Within r²SCAN on r²SCAN+rVV10 geometries, a C atom (in C4H10AlO; bonded to 3 H and Al) of the adsorbed product of the step O-H* + AlMe2(OiPr) → O-AlMe(OiPr)* + CH4 on hydroxylated m-HfO2(-111) with 2.3 terminal OH, 2.3 bridging OH and 2.3 H2O per nm² (adsorbed at a surface density of 0.76 × 10¹⁴ per cm²) (remark: the product may have lower forms) is found to have a ground-state Bader charge of C of -0.68 e, a final-state Bader charge of C, including the core-hole charge of -1.35 e and a Bader electrons gained by the adsorbate upon core-hole creation (overestimates the charge transfer) of 0.12.
Within r²SCAN on r²SCAN+rVV10 geometries, a C atom (in C5H7O2; bonded to 3 H and C; one of 2 alike) of reacted acetylacetone (enol) (split into C5H7O2 (on Ti) and H (on O)) on bare rutile TiO2(110) (coverage 0.87 per nm²) (remark: other products may be lower) is found to have a ground-state Bader charge of C of -0.03 e, a final-state Bader charge of C, including the core-hole charge of -1.13 e and a Bader electrons gained by the adsorbate upon core-hole creation (overestimates the charge transfer) of 0.17.
Within r²SCAN on r²SCAN+rVV10 geometries, a C atom (in C2H6O2Sb; bonded to 2 H, O and C) of the adsorbed product of the step O-Sb(OEt)2* + H2O → O-Sb(OH)(OEt)* + EtOH (earlier: Sb(OEt)3 binds at O-H and loses OEt as EtOH) on (101) face of alpha-cristobalite SiO2 carrying 4.9 hydroxyls per square nanometre as single silanols (adsorbed at a surface density of 0.61 × 10¹⁴ per cm²) (remark: the product may have lower forms) is found to have a ground-state Bader charge of C of 0.48 e.
Within DFT (r2SCAN), As on Si's site next to Ge on Si's site in 4H-SiC (space group P63mc) (4H polytype, charge +1, on the Si site with 4 C at 1.88 to 1.89 Å and the Si site with 4 C at 1.89 to 1.90 Å, atom: C with 2 Si at 1.89 Å, 1 As at 1.91 Å and 1 Ge at 1.98 Å, 1.9 Å from the defect) is found to have a ground-state Bader charge of C of -2.00 e and a Δq_Bader(C) relative to the pristine bulk of 0.77 e.
Within r²SCAN on r²SCAN+rVV10 geometries, a C atom (in CO; bonded to O, and to 2 W of the surface) of the adsorbed product of the step Co(C5H5)(CO)* → Co(C5H5)* + CO* (earlier: CoCp(CO)2 dissociates at its bond to CO) on clean W(110) (adsorbed at a surface density of 0.88 × 10¹⁴ per cm²) (remark: the product may have lower forms) is found to have a ground-state Bader charge of C of 0.33 e, a final-state Bader charge of C, including the core-hole charge of -0.32 e and a Bader electrons gained by the adsorbate upon core-hole creation (overestimates the charge transfer) of 1.11.
Within r²SCAN on r²SCAN+rVV10 geometries, a C atom (bonded to 3 H and C; one of 4 alike) of intact adsorbed Zr(NEtMe)4 on clean cubic TaN(100) in a distorted geometry (adsorbed at a surface density of 0.65 × 10¹⁴ per cm²) (remark: the thin slab distorts; the surface is metastable, as it has a lower form) is found to have a ground-state Bader charge of C of 0.06 e and a CLS_max − CLS_min for C 1s over like atoms (initial state) of 0.24 eV.
Within r²SCAN on r²SCAN+rVV10 geometries, a C atom (in C5H5; bonded to H and 2 C, and to Si of the surface) of the adsorbed product of the step Si-H* + CoCp2 → Si-C5H5* + CoH(C5H5) on Si(100)-(2×1):H with H–Si–Si–H dimers (adsorbed at a surface density of 0.85 × 10¹⁴ per cm²) (remark: the product may have lower forms) is found to have a ground-state Bader charge of C of -0.68 e, a final-state Bader charge of C, including the core-hole charge of -1.43 e and a Bader electrons gained by the adsorbate upon core-hole creation (overestimates the charge transfer) of 0.29.
Within r²SCAN on r²SCAN+rVV10 geometries, a C atom (in C2H5Zn; bonded to 3 H and C) of the adsorbed product of the step O-H* + ZnEt2 → O-ZnEt* + C2H6 on hydroxylated m-ZrO2(-111) with 2.3 terminal OH, 2.3 bridging OH and 2.3 H2O per nm² (adsorbed at a surface density of 0.75 × 10¹⁴ per cm²) (remark: the product may have lower forms) is found to have a ground-state Bader charge of C of 0.02 e, a final-state Bader charge of C, including the core-hole charge of -1.07 e and a Bader electrons gained by the adsorbate upon core-hole creation (overestimates the charge transfer) of 0.14.
A C atom (in a molecule with no bond to the surface; bonded to 2 C and Si) of intact adsorbed SiPh(OMe)3 on hydroxylated α-Al2O3(0001) (15.3 bridging OH/nm²) (adsorbed at a surface density of 0.73 × 10¹⁴ per cm²) was studied in r²SCAN on r²SCAN+rVV10 geometries, where its ground-state Bader charge of C equals -0.66 e, its final-state Bader charge of C, including the core-hole charge equals -1.49 e and its Bader electrons gained by the adsorbate upon core-hole creation (overestimates the charge transfer) equals 0.07.
Within r²SCAN on r²SCAN+rVV10 geometries, a C atom (in C6H12NSi2; bonded to H and Si, and to 3 Ti of the surface; one of 3 alike) of reacted SiMe3(NHSiMe3) (split into C6H12NSi2 (on Ti) and 7 × H (on Ti)) on clean Ti(0001) (adsorbed at a surface density of 0.84 × 10¹⁴ per cm²) (remark: other products may be lower) is found to have a ground-state Bader charge of C of -1.64 e, a final-state Bader charge of C, including the core-hole charge of -1.78 e, a Bader electrons gained by the adsorbate upon core-hole creation (overestimates the charge transfer) of 0.75 and a CLS_max − CLS_min for C 1s over like atoms (initial state) of 0.06 eV.
Within r²SCAN on r²SCAN+rVV10 geometries, a C atom (bonded to O and 2 C; one of 2 alike) of intact adsorbed acetylacetone (enol) on AlN(0001) slab with three F adatoms per four first-layer Al atoms (adsorbed at a surface density of 1.00 × 10¹⁴ per cm²) (remark: the slab has an unscreened polarization field; a bond of the surface opens) is found to have a ground-state Bader charge of C of 0.80 e.
Within r²SCAN on r²SCAN+rVV10 geometries, a C atom (bonded to O and Co; one of 2 alike) of intact adsorbed CoCp(CO)2 on clean Ge(100)-p(2×2) with buckled dimers (adsorbed at a surface density of 0.78 × 10¹⁴ per cm²) is found to have a ground-state Bader charge of C of 1.01 e.
Within r²SCAN on r²SCAN+rVV10 geometries, a C atom (bonded to 3 H and N; C-N 1.48 Å; one of 2 alike) of intact adsorbed Hf(NEtMe)4 on am-InGaZnO4 with a surface OH concentration of 6.9 per nm² (adsorbed at a surface density of 0.43 × 10¹⁴ per cm²) (remark: one small patch, and a learned potential made the glass; the surface is metastable, as it has a lower form; at best metastable, as a reacted form is lower) is found to have a ground-state Bader charge of C of 0.29 e, a final-state Bader charge of C, including the core-hole charge of -0.81 e, a Bader electrons gained by the adsorbate upon core-hole creation (overestimates the charge transfer) of 0.14 and a CLS_max − CLS_min for C 1s over like atoms (initial state) of 0.05 eV.
Within r²SCAN on r²SCAN+rVV10 geometries, a C atom (in C11H10Co2O5; bonded to O and Co, and to Cu of the surface; C-O 1.17 Å, C-Co 1.84 Å, C-surface Cu 2.05 Å; one of 2 alike) of the adsorbed product of the step CCTBA → CO* + C11H10Co2O5* (CCTBA dissociates at its Co-C bond) on bare Cu(111) (coverage 1.14 per nm²) (remark: the product may have lower forms) is found to have a ground-state Bader charge of C of 0.82 e, a final-state Bader charge of C, including the core-hole charge of 0.15 e, a Bader electrons gained by the adsorbate upon core-hole creation (overestimates the charge transfer) of 1.00 and a CLS_max − CLS_min for C 1s over like atoms (initial state) of 0.08 eV.
A C atom (bonded to H and 2 C; one of 2 alike) of intact adsorbed (1,5-cyclooctadiene)(ethylcyclopentadienyl)iridium on clean Ir(111) (adsorbed at a surface density of 0.63 × 10¹⁴ per cm²) was studied in r²SCAN on r²SCAN+rVV10 geometries (remark: partly dissociated, with a bond stretched by over 18%; a charge-transfer final state, so the main line may lie higher), where its final-state Bader charge of C, including the core-hole charge equals -1.26 e and its Bader electrons gained by the adsorbate upon core-hole creation (overestimates the charge transfer) equals 0.83.
Within r²SCAN on r²SCAN+rVV10 geometries, a C atom (bonded to H and 2 C) of intact adsorbed acetylacetone (enol) on pristine In0.5Ga0.5As (110) facet (adsorbed at a surface density of 0.69 × 10¹⁴ per cm²) (remark: the alloy is an ordered stand-in; less sure, as electrons probably drifted into a level that the hole pulls down) is found to have a final-state Bader charge of C, including the core-hole charge of -1.28 e and a Bader electrons gained by the adsorbate upon core-hole creation (overestimates the charge transfer) of 0.31.